Calculated properties

compound & symmetry & system & method & remark & result \\
\hline
Zr$_{6}$Hg$_{6}$C$_{5}$ & #187 & - & r²SCAN & - & magnetic moment 0.00 μB per atom \\
Th$_{3}$Ni$_{8}$Ge$_{8}$ & #139 & (001) surface & r²SCAN & - & adsorption energy of whole H2O in r2SCAN -0.18 eV \\
CsTa12Ge3C6Se6 & P-62m & (0001) surface & the study of adsorption in HSE06 (starting from r2SCAN's structures) & - & adsorption energy of O by HSE06 2.67 eV \\
HgTi$_{15}$O$_{32}$ & #2 & - & r2SCANh & - & formation energy -3.10 eV per atom \\
Na$_{2}$LiSi$_{2}$B$_{6}$ & #164 & - & HSE06 & - & calculated least direct gap 2.04 eV \\
LiB3N & P-3m1 & (0001) surface & r²SCAN & - & ionization energy 2.66 eV \\
SrSi$_{4}$O$_{9}$ & #188 & - & HSE06 & - & complexity factor of the electrons in HSE06 1; electron mass in HSE06, in the lightest direction 0.49 mₑ; electron mass in HSE06, in the heaviest direction 0.56 mₑ; least vertical distance from the electrons' band to the next, near its edge, in HSE06 1.25 eV; assured complexity factor of the electrons in HSE06 1; assured density-of-states mass of the electrons in HSE06 0.53 mₑ \\
IrInSi$_{3}$P$_{4}$ & #1 & - & r²SCAN & - & bulk modulus 119 GPa \\
AlVO3 & R-3 & - & r2SCAN+U+rVV10 & the magnetic order is undecided & largest atomic moment 1.48 μB; magnetisation 0.00 T \\
Zr$_{24}$Sn$_{7}$PoO$_{64}$ & #215 & - & r²SCAN & - & volume 11.3 Å³ per atom \\
BiIn$_{2}$O$_{3}$F$_{3}$ & #62 & (101) surface & r2SCAN+rVV10 & - & surface energy 0.78 J/m² \\
TmP & Fm-3m & - & r²SCAN & 4f moments left out & magnetic moment 0.00 μB per atom \\
PbCdO$_{2}$ & #15 & - & r²SCAN & - & formation energy -1.14 eV per atom \\
TiMoN2 & Pnma & - & PBEsol & - & formation energy -1.21 eV per atom \\
As$_{2}$O$_{5}$ & #62 & (101) surface & r2SCAN+rVV10 & - & surface energy 0.91 J/m² \\
BaLaInHfO$_{6}$ & #7 & H interstitial defect & r²SCAN & - & binding energy of one added H atom -2.58 eV; volume that one added H atom takes up 3.1 Å³; change of the cell's net moment with one H atom added 1 μB \\
Hf$_{2}$W$_{3}$Ru & #166 & (11-23) surface & r²SCAN & - & work function 4.08 eV \\
In6Ga6O15(AsO4)2 & P321 & - & HSE06 & - & calculated least direct gap 2.64 eV; calculated band gap with spin-orbit coupling 2.49 eV \\
RuRhAs2 & Pmc21 & - & HSE06 & - & calculated band gap 0.00 eV \\
Y$_{3}$S$_{4}$ & #139 & (100) surface & r²SCAN & - & work function 3.00 eV \\
Cu15Se8 & P21 & - & r²SCAN & - & shear modulus 22 GPa; Young's modulus 61 GPa \\
Rh$_{2}$As & #225 & - & r²SCAN & - & density 10.11 g/cm³; energy above competing phases -120 meV/atom; cohesive energy 5.10 eV/atom; states at Fermi level 0.34 per eV per atom \\
Ni$_{2}$IrGa$_{3}$ & #65 & (041) surface, spin polarisation off & r²SCAN & - & surface energy 1.63 J/m² \\
NiTeSe & #31 & - & r2SCAN+D4 & - & formation energy -0.24 eV per atom \\